DFT results

single Ru adatom on the Cu_0.75Ti_0.25 top layer of Cu(100) | r2SCAN+rVV10 (remark: not checked against measurements; the adatom is metastable, as it's lower once it enters or rearranges the surface; the program warned about an electronic state; the added element's arrangement is assumed) | activation energy for adatom hopping along the easiest direction 1.211 eV